Compound, Space group, Case, Method, Remark, Result
amorphous SiO2 with 4.1 OH per nm², -, "reaction [C7H18NO2Si]* + Ru(tmm)(CO)3 → [C7H18NO2Si]Ru(tmm)(CO)2* + CO (Ru(tmm)(CO)3 = tricarbonyl(trimethylenemethane)ruthenium) at a full inhibitor layer of (3-aminopropyl)triethoxysilane (bound by APTES + H* → SiC7H18NO2* + C2H6O; 1.4 per nm²), less one molecule per cell,, 1.45 nm² cell, gas at 10 Pa", transition-state theory on ωB97M-V//r²SCAN+rVV10, not checked against measurements; an unconfirmed saddle; one patch of a glass that a learned potential made; the slab has a lower form; with estimated vibrations, "common logarithm of the net per-site reaction rate in s⁻¹ at 150 °C, competition from other reactions ignored -19.8; common logarithm of the net per-site reaction rate in s⁻¹ at 250 °C, competition from other reactions ignored -16.4; common logarithm of the net per-site reaction rate in s⁻¹ at 350 °C, competition from other reactions ignored -14.0"
hexagonal La2O3, P-3m1, "In migration by the vacancy mechanism, path: the lowest for long-range travel within one plane, on La's site, paired with a vacancy of La, charge -3", DFT (r2SCAN), a rival form or path lies close; not checked against measurements, "lowest eigenvalue of the saddle-point elastic dipole tensor relative to the orientation-averaged ground state (positive for lattice expansion) -8.3 eV; ΔP2 (ΔP1 ≤ ΔP2 ≤ ΔP3), principal values of the saddle-point elastic dipole minus the orientation-averaged ground-state dipole, positive = expansive -2.7 eV; largest principal value of the saddle-point elastic dipole tensor relative to the orientationally averaged ground-state dipole tensor (positive for lattice expansion) 7.7 eV"
bare Ru(0001) slab, -, "inhibitor layer of 3-hexyne (bound by hexyne → C6H9* + ½ H2), 1.57 nm² cell", RPBE//r²SCAN+rVV10, r2SCAN+rVV10 missed its lab check on layers' densities and losses, stepwise reaction energy per added molecule for a coverage increase from 0 to 0.6 molecules/nm² -1.29 eV; stepwise reaction energy per added molecule for a coverage increase from 0.6 to 1.3 molecules/nm² -1.12 eV; stepwise reaction energy per added molecule for a coverage increase from 1.3 to 1.9 molecules/nm² -0.93 eV; stepwise reaction energy per added molecule for a coverage increase from 1.9 to 2.5 molecules/nm² -0.51 eV; stepwise reaction energy per added molecule for a coverage increase from 2.5 to 3.2 molecules/nm² 1.32 eV; stepwise reaction energy per added molecule for a coverage increase from 3.2 to 3.8 molecules/nm² 2.35 eV
clean β-Si3N4(0001) slab, -, "C atom (in C2H5S; bonded to 2 H, C and S) of reacted EtSH (split into C2H5S (on N and Si) and H (on Si)), coverage 0.67 per nm²", r²SCAN ΔSCF on r²SCAN+rVV10 geometries, "its lab check passed, but had no case like this; the surface is metastable, as it has a lower form; other products may be lower", "C 1s BE (vs. E_vac of the adsorbate-free surface, one-point calibration to experiment) 290.93 eV"
β-Ga2O3 (C2/m) with substitutional Y_Ga at a concentration of 1.6×10²¹ cm⁻³ (4.17% of Ga sites), -, "periodic array of neutral dopants, site beside 6 O, at the undoped r2SCAN lattice, site symmetry m, no spin-orbit coupling", TASK on r²SCAN geometries, not checked against measurements, computed undoped band-gap energy Eg0 4.058 eV; computed occupied–unoccupied gap of the doped cell on the sampled k-grid 4.216 eV
gaseous Ta(NH2)2⁻, -, "triplet, anion of: diamidotantalum", r²SCAN-D4//ωB97X-D3(BJ), "the singlet is spin-contaminated, so the true gap is probably about twice this", E(singlet) − E(triplet) -0.01 eV
GaMe3 adsorbed on amorphous HfO2 with 6.7 OH per nm², -, "coverage 0.84 per nm², intact", r²SCAN+rVV10, "one small patch, and a learned potential made the glass", d_min(Ga_ads-O_surf) 2.05 angstrom; largest Δr(Ga–C) upon adsorption 0.046 angstrom
the reaction CH3* → CH2* + H* on Ni/Si-terminated NiSi(111), -, -, harmonic transition-state theory on RPBE//rev-vdW-DF2, -, "log₁₀ of the forward rate constant kf (s⁻¹) at 200 °C -3.4; log₁₀ of the forward rate constant kf (s⁻¹) at 300 °C -0.6; log₁₀ of the forward rate constant kf (s⁻¹) at 400 °C 1.3; log10 kb (s⁻¹ per site, unit coverages) at 300 °C 2.5"